{"compound": "CrRb₂F₆", "space_group": "Fm3̄m", "method": "r²SCAN+U", "E_f [eV/atom]": -2.98}
{"compound": "monoclinic GaTe", "space_group": "C2/m", "method": "DFT-PBE", "calculated density [g/cc]": 4.73, "formation energy with respect to competing phases [meV per atom]": -87, "E_coh per atom [eV/atom]": 2.89, "lab value": "density 5.44 g/cm³ (monoclinic)"}
{"compound": "TcMnAl2", "space_group": "Fm-3m", "method": "DFT-r2SCAN", "maximum on-site magnetic moment [μ_B]": 3.35, "magnetization [T]": 0.00, "unsigned degree of spin polarisation at EF [%]": 0.0, "min(E_non-FM) − EFM [meV per magnetic atom]": -41}
{"compound": "Ag₉Lu₁₁F₄₂", "space_group": "P6̄", "method": "DFT-HSE06", "calculated Eg [eV]": 4.60}
{"compound": "ZnTcF6", "space_group": "R-3", "method": "DFT-r2SCAN", "cell volume per atom [Å³ per atom]": 12.8}
{"compound": "CrB-type ScSi", "space_group": "Cmcm", "method": "DFT-PBE", "shear modulus [GPa]": 70, "Young's modulus [GPa]": 172}
{"compound": "Mg2VO3", "space_group": "P-3m1", "method": "DFT-r2SCAN", "maximum on-site magnetic moment [μ_B]": 2.11, "magnetization [T]": 0.00, "min(E_non-FM) − EFM [meV per magnetic atom]": -364}
{"compound": "GaCa₂Se", "space_group": "Cmcm", "method": "DFT-r2SCAN", "net magnetization [μB/atom]": 0.00}
{"compound": "AlSi2P5", "space_group": "Cm", "method": "DFT-r2SCAN", "net magnetization [μB/atom]": 0.00}
{"compound": "Tc4CH", "space_group": "Cmcm", "method": "DFT-r2SCAN", "calculated Eg [eV]": 0.00}
{"compound": "CoCr4VS8", "space_group": "P2/m", "method": "DFT-r2SCAN", "net magnetization [μB/atom]": 0.00}
{"compound": "TaK₂Br₆", "space_group": "I4/mmm", "method": "r²SCAN+rVV10", "net magnetization [μB/atom]": 0.00}
{"compound": "LiNi2FeO4", "space_group": "P4122", "method": "r²SCAN+U", "maximum on-site magnetic moment [μ_B]": 3.96, "magnetization [T]": 0.80, "min(E_non-FM) − EFM [meV per magnetic atom]": -92}
{"compound": "Cu₂Rb₃Ge₂Cl₁₃", "space_group": "Pmm2", "method": "DFT-HSE06", "calculated smallest direct gap [eV]": 0.76}
{"compound": "marcasite RuP₂", "method": "DFT-r2SCAN", "calculated density [g/cc]": 6.19, "formation energy with respect to competing phases [meV per atom]": -76, "E_coh per atom [eV/atom]": 5.05, "lab value": "density 6.256 g/cm³ (loellingite, 298 K)"}
{"compound": "Fe₂SrO₆", "space_group": "P3̄1m", "method": "r²SCAN+U", "maximum on-site magnetic moment [μ_B]": 2.64, "magnetization [T]": 0.00, "min(E_non-FM) − EFM [meV per magnetic atom]": -89}
{"compound": "GaYI₆", "space_group": "R3", "method": "r²SCAN+rVV10", "calculated density [g/cc]": 4.89, "E_coh per atom [eV/atom]": 3.02}
{"compound": "Sn₄Rb₂O₇", "space_group": "P3̄", "method": "DFT-r2SCAN", "cell volume per atom [Å³ per atom]": 21.6}
{"compound": "Co₂ZrLuSi₆", "space_group": "Amm2", "method": "a learned potential, quasi-harmonic to first order, on a structure that the potential relaxed and DFT didn't", "average linear thermal expansion coefficient at 300 K (machine-learning potential) [10⁻⁶/K]": 8.0, "average coefficient of linear thermal expansion between 300 and 1000 K from a machine-learned interatomic potential [10⁻⁶/K]": 8.9, "mean Grüneisen constant at 300 K using a machine-learned force field": 1.44, "(∂P/∂T)_V at 300 K from a machine-learned interatomic potential [MPa/K]": 3.37, "linear thermal expansion coefficient along the a axis at 300 K from a machine-learning potential [10⁻⁶/K]": 9.3, "coefficient of thermal expansion in the b direction at 300 K calculated with a machine learning interatomic potential [10⁻⁶/K]": 8.7}
{"compound": "cubic CdCsCl₃", "space_group": "Pm3̄m", "method": "DFT-r2SCAN", "calculated density [g/cc]": 4.02, "formation energy with respect to competing phases [meV per atom]": -20, "E_coh per atom [eV/atom]": 2.92, "lab value": "CdCsCl3 (P63/mmc): density 3.96 g/cm³ (single crystal, measured density)"}
{"compound": "KFeP", "space_group": "P63/mmc", "method": "DFT-r2SCAN", "cell volume per atom [Å³ per atom]": 24.4}
{"compound": "RuMnSr₂O₆", "space_group": "I4/m", "method": "DFT-HSE06", "calculated smallest direct gap [eV]": 1.18, "calculated density [g/cc]": 5.95}
{"compound": "K3NiO2(O2)2", "space_group": "P-1", "method": "DFT-r2SCAN", "net magnetization [μB/atom]": 0.00}
{"compound": "MnTl₄S₃", "space_group": "P3m1", "method": "DFT-r2SCAN", "E_f [eV/atom]": -0.58}